{"compound": "Ta3Nb3PN5", "space_group": "C2", "method": "LAK", "remark": "doubtful: it includes the strain energy of another functional's geometry", "ΔE_f [eV atom⁻¹]": -1.0}
{"compound": "Hf3ZnN", "space_group": "Cmcm", "method": "r2SCAN meta-GGA", "unit cell dimension a [Å]": 3.315, "unit-cell parameter b [Å]": 11.22, "lattice parameter c [Å]": 8.764}
{"compound": "frankdicksonite (barium fluoride)", "system": "(111) surface plane, d_slab = 10.9 Å", "method": "WC", "ionisation energy [eV]": 6.9}
{"compound": "Be1 Cd1 Hg1 Se3", "space_group": "P3m1, no. 156", "method": "PET-MAD-S 1.6 (machine-learned potential)", "ΔE_f [eV atom⁻¹]": -0.6}
{"compound": "gallium nitride", "system": "(001) thin film, ~8 Å thick, outermost Ga replaced by Ti", "method": "DFT (PBEsol)", "theoretical band gap [eV]": 0.0}
{"compound": "Hg1 S2 Sb1 Se1", "system": "free-standing 2D crystal", "method": "HSE06@PBE", "theoretical band gap [eV]": 1.9}
{"compound": "(100)-oriented C1 N3 Nb2 V2 surface", "space_group": "Imm2, no. 44", "system": "d_slab = 7.2 Å", "method": "DFT (PBE)", "workfunction [eV]": 4.0}
{"compound": "bct Sn", "space_group": "I4/mmm", "method": "LDA (VWN)", "electronic density of states near the Fermi level (within about 0.4 eV) [states/eV per atom]": 0.532}
{"compound": "(100)-oriented tin dioxide surface", "space_group": "I4/m, no. 87", "system": "d_slab = 16.0 Å", "method": "DFT (PBEsol)", "mean nearest-neighbour distance [Å]": 2.043, "separation of the film's two opposite outermost atomic planes [Å]": 15.56, "shortest interatomic distance [Å]": 1.992}
{"compound": "Cd1 S3 Zn2", "space_group": "P3m1, no. 156", "system": "As_S defect (next to 1 Cd and 3 Zn), doped with 8.33% arsenic", "method": "HSE06 hybrid DFT", "theoretical width of the largest electronic gap close to E_F [eV]": 2.028, "theoretical energy of the lowest unoccupied state relative to the highest occupied state [eV]": 0.000}
{"compound": "FeSi-type cobalt monogermanide", "method": "AM05", "remark": "doubtful: it includes the strain energy of another functional's geometry", "ΔE_f [eV atom⁻¹]": -0.3}
{"compound": "(100)-oriented Al1 B2 N3 surface", "space_group": "I-4m2, no. 119", "system": "d_slab = 8.1 Å", "method": "SevenNet-0 (machine-learned potential)", "γ_surf [J/m²]": 1.6}
{"compound": "ordered Hf0.5Zr0.5Ta2Nb3N6", "space_group": "Cm, no. 8", "method": "DFT (PBEsol)", "ΔE_f [eV atom⁻¹]": -1.4}
{"compound": "Al3 B5 N8", "space_group": "Cm, no. 8", "system": "S_N defect (site 4 of 6), sublattice concentration 1/16", "method": "DFT (PBEsol)", "net magnetic moment of the simulation cell (spin only) [μ_B]": 1, "maximum site-projected spin moment [μ_B]": 0.111}
{"compound": "(110)-oriented rock-salt strontium sulfide surface", "space_group": "Fm-3m, no. 225", "system": "d_slab = 8.6 Å", "observed": "bulk SrS (NaCl type, Fm-3m): smallest direct gap = 4.83 eV (single crystal, 2 K, direct gap at X point)", "method": "DFT (PBE)", "theoretical minimum direct energy gap [eV]": 2.218}
{"compound": "Co3 Mo1 Ni3 Ta1", "space_group": "Amm2, no. 38", "system": "neutral Ta_Co defect (site 1 of 2), 32-atom supercell", "method": "DFT (PBEsol)", "mean radial shift ⟨Δr⟩ of the defect's first neighbours (negative if inward) [Å]": 0.067, "largest displacement of a host atom [Å]": 0.194}